crystal  space group  system  functional  remark  result  observed
Ti2TaNbCo12  P4/mmm  -  SevenNet-0 (machine-learned potential)  -  mean atomic volume 12 A^3/atom  -
Mg2ZrTiNi4Bi4  I-4  -  PBEsol  doubtful: the gap is so narrow that the bands may be inverted  hole eff. mass (directional harmonic avg.) 0.407 mₑ  -
ZnLuAlS4  I-4  -  PBEsol  without LO-TO splitting  highest optical phonon frequency at Γ 472 cm⁻¹  -
Ge2Si  I4/mmm  initialized in the MoSi2-type phase  r²SCAN-L  -  enthalpy of formation 0.6 eV atom⁻¹  -
Sr2HfPtO6  Fm-3m  -  mTASK  doubtful  electron effective mass 0.42 mₑ  -
Sr3GeH2  Cmcm  -  r2SCAN  -  electron effective mass 0.25 mₑ  -
Co2NiPtAl4  Pmm2  -  MACE-MPA-0 (machine-learned potential)  -  wavenumber of the lowest-lying optical phonon at the Brillouin zone centre (negative if imaginary) 69.89 cm⁻¹  -
Ag2Se  Cmcm  on the lattice of Ag2S  HSE06  doubtful: it relaxed to a cell whose proportions differ from the given one's by over 8%  Debye temperature (elastic) 113.1 K  unstrained Ag2Se (P212121): Debye temperature = 141 K (298 K)
MoOBr2  C2/m  (100) in-plane biaxial strain of +2.4%  rev-vdW-DF2  -  density of states within about 0.2 eV of the Fermi energy 0.429 states/eV per atom; strain energy per atom 18.86 meV per atom; average in-plane stress (tensile positive) 5.620 GPa  -
Mo2SSe3  Pm  -  r²SCAN+rVV10  -  mean atomic volume 21 A^3/atom  -
Ti2CrN3  I4/mmm  (001) in-plane biaxial strain of -1.5%  HSE06  -  magnetization M 0.3 Bohr magnetons per atom  -
Cd5Pb3S7Te  Cm  -  PBEsol  -  mean atomic volume 27 A^3/atom  -
SnGe4Pb  P3m1  -  LDA  -  density of states within about 0.2 eV of the Fermi energy 0.133 states/eV per atom  -
β-oxygen (O)  -  -  DD-RSH-CAM  -  maximum site-projected spin moment 0.722 μB  -
Rb2InBiBr6  Fm-3m  same cell size and shape as Rb2InBiI6  MGGAC  -  median optical excitation energy 5.246 eV  -
Au2AlGaO4  R-3m  same cell size and shape as Ag2AlGaO4  HSE06  -  B0 186 GPa  -